DFT results

Q: What does DFT-r2SCAN give for V3B2 (space group P4/mbm) (remark: doubtful: two programs disagree under PBEsol)?
A: The reflectance at 589 nm is 53.52 %, the extinction coefficient at 589 nm is 3.135 and the extinction coefficient at 193 nm is 2.526.

Q: What does DFT-r2SCAN give for Pd2YGe2 (space group I4/mmm)?
A: The density of states within about 0.2 eV of the Fermi level is 0.481 states/eV per atom.

Q: What does DFT (LDA) give for KInF3 (space group R3)?
A: The mean electron mass is 0.72 m_e.

Q: What does optPBE-vdW give for Zr3NbSe6Te2 (space group P3m1)?
A: The energy of formation is -1.0 eV/atom.